DFT-HSE06 predicts that H2 Mg1 (space group I4_1/amd, #141) has a theoretical band gap of 4.61 eV.

PBEsol+DMFT at 600 K with a fixed double counting gives Co2Rh4GaAl (space group R-3m) (double counting: fixed, kelvin: 600) a magnetic-ion character at the poorer band edge in DMFT, set to 0 if gapless or if a wide band determines the gap of 0.0 % and a DMFT lasting moment m averaged over the Co sites of 1.9 μ_B.